First-principles data

Task: estimate the r2SCAN result for a Zn atom (neighbours O at 1.89 and 1.90 Å; nearest metal Zn at 2.63 Å; 1.75 Å from the defect) with the most spin in its sphere at an O vacancy with one H 4.0 Å away (charge 0; as H on metal; the missing O was bonded to 1 Ga and 3 Zn; the metals nearest to the vacant site are Zn at 1.6 Å, Zn at 1.7 Å, Zn at 1.8 Å, Zn at 3.5 Å and Zn at 3.5 Å) in amorphous In-Ga-Zn-O (In:Ga:Zn = 1:3:6) (remark: not checked against measurements; a learned potential made the glass; the isotropic part lacks core polarization; this form is never the stable one in HSE06).
Answer: ⁶⁷Zn Fermi contact coupling constant 451 MHz, principal ⁶⁷Zn hyperfine coupling constant of smallest magnitude 439 MHz, principal ⁶⁷Zn HFCC (middle in magnitude) 443 MHz and ⁶⁷Zn hyperfine tensor eigenvalue of greatest magnitude 471 MHz

Q: What does HSE06 on r²SCAN geometries give for a Zn atom (neighbours O at 2.01, 2.01, 2.01 and 2.01 Å; nearest metal Zn at 2.72 Å; 6.38 Å from the defect) at an O vacancy holding one H (charge 0; as H on metal; the missing O was bonded to 2 Ga and 1 Zn; nearest metals Ga at 1.8 Å, Ga at 1.9 Å, Zn at 3.3 Å, Ga at 3.3 Å and Ga at 3.3 Å) in Ga-Zn-O in the amorphous phase (Ga:Zn at. ratio 2:1) (remark: not checked against measurements; a learned potential made the glass; the structure isn't a minimum in HSE06; it may ionize in a larger cell; the isotropic part lacks core polarization; this form is never the stable one in HSE06)?
A: The ⁶⁷Zn Fermi contact coupling constant is 23.3 MHz, the principal ⁶⁷Zn hyperfine coupling constant of smallest magnitude is 22.8 MHz, the principal ⁶⁷Zn HFCC (middle in magnitude) is 22.9 MHz and the ⁶⁷Zn hyperfine tensor eigenvalue of greatest magnitude is 24.2 MHz.